Calculated properties

| compound | space group | measured | method | remark | result |
|---|---|---|---|---|---|
| Na(110) on TiO2-ended cubic perovskite-type BaTiO₃(001) | - | - | r²SCAN+rVV10 | - | spacing 1.82 Å |
| film of YPO₄(100) on SnO₂(101), fit 2 | - | - | r²SCAN+rVV10 | - | work of separation 0.591 J/m²; shortest distance across 2.16 Å; interface dipole -0.327 eV |
| film of Si₂CN₄(100) on CdTe(100) | - | - | r²SCAN+rVV10 | - | work of separation 0.431 J/m²; shortest distance across 2.21 Å; interface dipole 0.446 eV |
| amorphous Al0.8Si0.2O0.64N0.64 on GaN | - | - | dielectric-dependent PBE0 | a learned potential made the glass | computed insulator gap 5.11 eV |
| amorphous Er0.5Ta0.5O1.71N0.19 on 4H-SiC | - | - | DFT (r2SCAN) | a learned potential made the glass | insulator density 8.36 g/cm³; insulator's optical permittivity 4.16 |
| film of Sn(100) on Ir(110), fit 4 | - | - | r²SCAN+rVV10 | - | work of separation 3.85 J/m²; shortest distance across 2.63 Å; contact potential -1.03 eV |
| Pd(001) on rhombohedral perovskite-type LaAlO₃(112̄0) | - | - | r²SCAN+rVV10 | - | spacing 1.74 Å |
| Sc₄GaN₃ | P6₃/mmc | - | DFT (r2SCAN) | - | bulk modulus 151 GPa |
| film of Cu₂CdSiTe₄(103) on Si(100), fit 2 | - | - | r²SCAN+rVV10 | - | shortest distance across 2.20 Å; interface dipole -0.464 eV |
| film of Rh(111) on RhF₃(011̄2) | - | - | r²SCAN+rVV10 | this method failed a lab check: work of separation | work of separation 1.51 J/m² |
| InP(110) with a Na₂PtO₂(011) overlayer | - | - | r²SCAN+rVV10 with HSE06 band edges | - | valence offset (film less substrate) 0.601 eV; conduction offset (film less substrate) 2.41 eV |
| monoclinic Ga₂O₃(100) with an InN(112̄0) overlayer | - | the interface of Ga2O3 with InN: valence band offset 0.55 eV (InN's edge is the higher, InN film on beta-Ga2O3, some interfacial oxygen likely, XPS), conduction band offset 3.35 eV (Ga2O3's edge is the higher, InN film on beta-Ga2O3, derived from valence offset with InN gap taken as 0.7 eV, XPS and REELS gap) | r²SCAN+rVV10 with HSE06 band edges | - | valence offset (film less substrate) 1.67 eV; conduction offset (film less substrate) -1.81 eV |
| film of Al(100) on SnTe(100) | - | - | r²SCAN+rVV10 | - | shortest distance across 2.86 Å; interface dipole 0.232 eV |
| AlAs(110) with a BiGaO₃(001) overlayer | - | - | r²SCAN+rVV10 with HSE06 band edges | - | valence offset (film less substrate) -1.94 eV; conduction offset (film less substrate) -0.978 eV |
| a-Y₀.₆Ge₀.₄O₁.₇ deposited on 4H-SiC | - | - | dielectric-dependent PBE0 | a learned potential made the glass | computed insulator gap 5.76 eV |
| PrHg(110)/Cu₃NbSe₄(110) interface | - | - | r²SCAN+rVV10 with HSE06 band edges | this method failed a lab check: a barrier's change between two metals on one substrate; 4f levels left out | electron barrier 0.536 eV; hole barrier 1.61 eV |
| film of HfN(100) on K₂HgO₂(001) | - | - | r²SCAN+rVV10 | this method failed a lab check: work of separation | work of separation 2.04 J/m² |
| film of Se(101̄0) on AlGaAs₂(100) [zincblende (110)] | - | - | r²SCAN+rVV10 | - | work of separation 0.718 J/m²; shortest distance across 2.35 Å; interface dipole 0.104 eV |
| film of K₃Sb(101̄0) on hexagonal MoTe₂(0001), fit 2 | - | - | r²SCAN+rVV10 | - | work of separation 0.286 J/m²; shortest distance across 3.36 Å; interface dipole -1.87 eV |
| film of NiSi₂(111) on Mo₂N(101) | - | - | r²SCAN+rVV10 | - | shortest distance across 2.43 Å; contact potential 1.05 eV |
| film of Mg₂Ge(110) on CuScS₂(112̄0) | - | - | r²SCAN+rVV10 | - | work of separation 1.14 J/m²; shortest distance across 2.38 Å; interface dipole -0.102 eV |
| amorphous SiO2/HfO2 with an oxide layer of 75% Ca and 25% Sr | - | - | DFT (r2SCAN) | a learned potential made the glass | threshold shift -0.994 V; added thickness 2.14 Å; energy per cation from its crystalline oxide -0.762 eV |
| F-43m CuCl(110) on Pnma Ca2Si(011) | - | - | r²SCAN+rVV10 with HSE06 band edges | - | valence offset (film less substrate) -1.75 eV; conduction offset (film less substrate) -0.0669 eV |
| film of Cu(110) on KHoS₂(101̄4), fit 2 | - | - | r²SCAN+rVV10 | - | shortest distance across 2.28 Å; interface dipole 1.60 eV |
| P-421c Pd4Se(001) on P63/mmc Ti2GaC(0001) | - | - | r²SCAN+rVV10 | - | work of separation 5.07 J/m²; shortest distance across 2.56 Å; contact potential -0.0826 eV |
| monolayer PbO stacked on monolayer MgAl₂Se₄ | - | - | r²SCAN+rVV10 with HSE06 band edges | - | electron barrier from the lower sheet into the upper 1.49 eV |
| Be deposited on AlAs(001) | - | - | DFT (r2SCAN) | - | interface energy 1.67 J/m² |
| MnFe₃Si₄ | R3 | - | DFT (r2SCAN) | - | net moment 0.65 μB per atom |
| film of Pd₇Se₂(001) on NdCd(110), fit 4 | - | - | r²SCAN+rVV10 | - | work of separation 3.34 J/m²; shortest distance across 2.71 Å; contact potential 1.32 eV |
| ZrNi₃(0001)/InSe(0001) [P6̄m2] interface | - | - | r²SCAN+rVV10 with HSE06 band edges | this method failed a lab check: a barrier's change between two metals on one substrate | electron barrier 0.326 eV; hole barrier 0.776 eV |
| Au deposited on Ge(001) | - | - | DFT (r2SCAN) | - | interface energy 0.479 J/m² |
| Nb(110)/1L-MoSSe (S side down) | - | - | r²SCAN+rVV10 | the sheet didn't stay whole | unrelaxed work of separation 2.13 J/m²; spacing 2.19 Å; work function of the contact 4.72 eV; change of vacuum level on adding the sheet -0.491 eV |